Computed values

| compound | case | functional | remark | mean effective coordination number of Ge | mean bond length of Ge [Å] | mean Bader charge of Ge [e] | mean change in the bond vectors far from the dopants [Å] |
|---|---|---|---|---|---|---|---|
| substrate-free Hf$_{0.5}$Zr$_{0.5}$O$_2$ film with a thickness of 6 cation layers, cut parallel to the (001) plane of the polar Pca21 crystal | polar axis c, Hf and Zr in alternate planes, 1×2 cell, with 2 × (OH⁻ added on the positive face and H⁺ added on the negative face), doped with 1 Ge for Hf per 53 Å² cell, dopants in the outermost cation layer at the polarization's negative face | r2SCAN+rVV10 | not checked against measurements; includes a lasting rearrangement of the host | 4.0 | 1.762 | 2.45 | 0.01 |
| vacuum-separated ZrO$_2$ ($\bar{1}$11) slab containing 6 cation layers and constructed from the monoclinic structure (space group P21/c) | bare, doped with 1 Ge for Zr per 44 Å² cell, dopants in the second cation layer | r2SCAN+rVV10 | not checked against measurements | 5.5 | 1.922 | 2.49 | 0.04 |